First-principles data

Cs2Rb3KBr6 [No. 65] was studied in PBE+D3(BJ), where its formation energy referenced to the P4/mmm phases of CsRbBr2 and RbKBr2 equals 7.642 meV per atom.